First-principles data

crystal & symmetry & system & method & result \\
\hline
WMoSi₄ & P4/mmm & - & hybrid DFT (HSE06) & enthalpy of formation -0.46 eV/atom \\
Si2CGe & Pmm2 & -1.5% uniaxial strain along [010] & hybrid DFT (HSE06) & mean atomic volume 15.3 A^3/atom \\
In3GaAsBi3 & R3m & on the lattice of In3GaAsSb3 & DFT (r2SCAN) & mean nearest-neighbour distance 2.696 Å; mean bond length between the Bi site and its 4 nearest neighbours 2.782 Å \\
Ti3Si & Pm-3n & on the lattice of V3Si & PBEsol+SOC & electronic density of states near the Fermi level (within about 0.2 eV) 1.166 states/eV per atom \\